At the PET-MAD-S 1.6+D3(BJ) (machine-learned potential) level, Al6Ga2P7N (Cm) shows a polycrystalline shear modulus in the Voigt-Reuss-Hill approximation of 53.96 GPa, an E_VRH of 135.4 GPa, a max. Γ phonon freq. (computed cell) of 577.4 cm⁻¹, an excess enthalpy over a mechanical mixture of P63mc Al3GaN4 and P63mc Al3GaP4 of 98.50 meV per atom, a ν_VRH of 0.255 and an empirically predicted hardness H_V of 8.148 GPa.
According to SevenNet-0 (machine-learned potential), AgCu5I6 (Pm) has a polycrystalline shear modulus in the Voigt-Reuss-Hill approximation of 10.64 GPa and an E_VRH of 29.20 GPa.
At the GGA-PBE level, Al4As2S3 (P-6m2) shows a polycrystalline shear modulus in the Voigt-Reuss-Hill approximation of 11.87 GPa, an E_VRH of 33.69 GPa, an elastic stiffness c11 of 128.2 GPa, an elastic stiffness c12 of 55.74 GPa, an elastic stiffness c13 of 43.36 GPa and an elastic stiffness c33 of 94.62 GPa.
According to PET-OMAD-S (machine-learned potential), Cu6Br5Cl (P31m) has a polycrystalline shear modulus in the Voigt-Reuss-Hill approximation of 10.26 GPa, an E_VRH of 29.01 GPa, a max. Γ phonon freq. (computed cell) of 234.6 cm⁻¹, an excess enthalpy over a mechanical mixture of P63mc CuCl and P63mc CuBr of 1.694 meV per atom, a ν_VRH of 0.413 and an isotropic aggregate V_P of 3.610 km s⁻¹.
According to GGA-PBE, ordered Mg2Si0.75Ge0.25 (Pm-3m) has a polycrystalline shear modulus in the Voigt-Reuss-Hill approximation of 43.04 GPa, an E_VRH of 101.8 GPa, a max. Γ phonon freq. (computed cell) of 324.3 cm⁻¹, an excess enthalpy over a mechanical mixture of Fm-3m Mg2Si and Fm-3m Mg2Ge of 0.14 meV per atom, a ν_VRH of 0.183 and an isotropic aggregate V_P of 7.013 km s⁻¹.
At the EAM (force field) level, Fe2PtNi (Pmmm) shows a polycrystalline shear modulus in the Voigt-Reuss-Hill approximation of 42.68 GPa and an E_VRH of 118.0 GPa.
According to GGA-PBE, Ga3PAsSb (Cm) has a polycrystalline shear modulus in the Voigt-Reuss-Hill approximation of 38.60 GPa, an E_VRH of 94.79 GPa, a ν_VRH of 0.228, an empirically predicted hardness H_V of 5.829 GPa, an isotropic aggregate V_P of 4.720 km s⁻¹ and a polycrystalline shear wave velocity of 2.803 km s⁻¹.
At the MACE-MPA-0 (machine-learned potential) level, In4GaAlN6 (Cm) shows a polycrystalline shear modulus in the Voigt-Reuss-Hill approximation of 63.85 GPa, an E_VRH of 164.3 GPa, a ν_VRH of 0.287, an empirically predicted hardness H_V of 9.641 GPa, an isotropic aggregate V_P of 5.862 km s⁻¹ and a polycrystalline shear wave velocity of 3.205 km s⁻¹.
At the r²SCAN level, hafnium(IV) nitride (I-43d) shows a polycrystalline shear modulus in the Voigt-Reuss-Hill approximation of 31.96 GPa, an E_VRH of 89.46 GPa, an elastic stiffness c11 of 168.0 GPa, an elastic stiffness c12 of 139.2 GPa, an elastic stiffness c44 of 54.07 GPa and a ν_VRH of 0.400.
At the MACE-MPA-0 (machine-learned potential) level, ordered Ta0.25Nb0.75N (P-6m2) shows a polycrystalline shear modulus in the Voigt-Reuss-Hill approximation of 181.8 GPa, an E_VRH of 464.1 GPa, an elastic stiffness c11 of 612.4 GPa, an elastic stiffness c12 of 214.2 GPa, an elastic stiffness c13 of 226.6 GPa and an elastic stiffness c33 of 561.1 GPa.
At the GGA-PBEsol level, ordered KMg0.5Zn0.5F3 (Fm-3m) shows a polycrystalline shear modulus in the Voigt-Reuss-Hill approximation of 40.49 GPa, an E_VRH of 103.1 GPa, a max. Γ phonon freq. (computed cell) of 513.0 cm⁻¹, an excess enthalpy over a mechanical mixture of Pm-3m KMgF3 and Pm-3m KZnF3 of 1.488 meV per atom, a ν_VRH of 0.273 and an isotropic aggregate V_P of 6.003 km s⁻¹.
According to PET-OMat-S (machine-learned potential), LiSr4GaAs4 (Cm) has a polycrystalline shear modulus in the Voigt-Reuss-Hill approximation of 23.13 GPa, an E_VRH of 57.19 GPa and a max. Γ phonon freq. (computed cell) of 424.0 cm⁻¹.
At the r²SCAN level, GeTiO4 (Pmmm) shows a polycrystalline shear modulus in the Voigt-Reuss-Hill approximation of 130.1 GPa and an E_VRH of 330.3 GPa.
According to MACE-MPA-0 (machine-learned potential), ordered In0.75Ga0.25Sb0.5P0.5 (Amm2) has a polycrystalline shear modulus in the Voigt-Reuss-Hill approximation of 21.21 GPa, an E_VRH of 55.78 GPa, a max. Γ phonon freq. (computed cell) of 292.4 cm⁻¹, an excess enthalpy over a mechanical mixture of Amm2 In3GaSb4 and Amm2 In3GaP4 of 40.53 meV per atom, a ν_VRH of 0.315 and an empirically predicted hardness H_V of 3.203 GPa.
According to PET-MAD-S 1.6 (machine-learned potential), Cu2Ag3Al (P2/m) has a polycrystalline shear modulus in the Voigt-Reuss-Hill approximation of 29.34 GPa, an E_VRH of 80.42 GPa and a max. Γ phonon freq. (computed cell) of 261.0 cm⁻¹.
At the GGA-PBE level, Al2PN (P-4m2) shows a polycrystalline shear modulus in the Voigt-Reuss-Hill approximation of 61.56 GPa, an E_VRH of 156.1 GPa, a ν_VRH of 0.268, an isotropic aggregate V_P of 8.496 km s⁻¹, a polycrystalline shear wave velocity of 4.783 km s⁻¹ and a θ_D^el of 638.7 K.
According to GGA-PBE, ZnAlInSe4 (I-4) has a polycrystalline shear modulus in the Voigt-Reuss-Hill approximation of 19.89 GPa, an E_VRH of 49.85 GPa, an elastic stiffness c11 of 50.43 GPa, an elastic stiffness c12 of 28.79 GPa, an elastic stiffness c13 of 23.35 GPa and an elastic stiffness c33 of 51.22 GPa.
According to MACE-MPA-0 (machine-learned potential), WC-type niobium nitride has a polycrystalline shear modulus in the Voigt-Reuss-Hill approximation of 177.5 GPa, an E_VRH of 465.1 GPa, an elastic stiffness c11 of 658.7 GPa, an elastic stiffness c12 of 277.7 GPa, an elastic stiffness c13 of 252.7 GPa and an elastic stiffness c33 of 798.3 GPa. Experiment gives NbN (hexagonal) a Young's modulus of 480 GPa. Experiment gives NbN (phase not stated) a shear modulus of 156 GPa (isotropic average).
At the PET-MAD-S 1.6 (machine-learned potential) level, CsReN2F2 (C2/c) shows a polycrystalline shear modulus in the Voigt-Reuss-Hill approximation of 11.62 GPa, an E_VRH of 30.80 GPa, a ν_VRH of 0.325, an isotropic aggregate V_P of 2.861 km s⁻¹, a polycrystalline shear wave velocity of 1.456 km s⁻¹ and a θ_D^el of 180.7 K.
According to PET-OMat-S+D3(BJ) (machine-learned potential), In6Se3TeS2 (Cm) has a polycrystalline shear modulus in the Voigt-Reuss-Hill approximation of 14.16 GPa, an E_VRH of 36.00 GPa, a max. Γ phonon freq. (computed cell) of 275.6 cm⁻¹ and an excess enthalpy over a mechanical mixture of R3m In2SeS and R3m In2SeTe of -3.899 meV per atom.
According to PET-OMat-S+D3(BJ) (machine-learned potential), TiBrCl (P4/nmm) has a polycrystalline shear modulus in the Voigt-Reuss-Hill approximation of 36.59 GPa, an E_VRH of 89.78 GPa, an elastic stiffness c11 of 103.6 GPa, an elastic stiffness c12 of 72.37 GPa, an elastic stiffness c13 of -2.21 GPa and an elastic stiffness c33 of 151.3 GPa.
At the SevenNet-l3i5 (machine-learned potential) level, ordered Mg0.2Cd0.4Zn0.4Te (Imm2) shows a polycrystalline shear modulus in the Voigt-Reuss-Hill approximation of 14.56 GPa, an E_VRH of 38.70 GPa, a ν_VRH of 0.329, an isotropic aggregate V_P of 3.350 km s⁻¹, a polycrystalline shear wave velocity of 1.691 km s⁻¹ and a θ_D^el of 175.6 K.
According to PET-OMat-S (machine-learned potential), ordered CaMg0.5Cd0.5NI (Cmm2) has a polycrystalline shear modulus in the Voigt-Reuss-Hill approximation of 11.10 GPa, an E_VRH of 30.40 GPa, a max. Γ phonon freq. (computed cell) of 513.1 cm⁻¹ and an excess enthalpy over a mechanical mixture of Cmm2 Mg3CdN2I2 and Cmm2 Ca3CdN2I2 of 22.90 meV per atom.
According to MACE-MPA-0 (machine-learned potential), KAgSiO3 (C2/c) has a polycrystalline shear modulus in the Voigt-Reuss-Hill approximation of 23.35 GPa and an E_VRH of 57.76 GPa.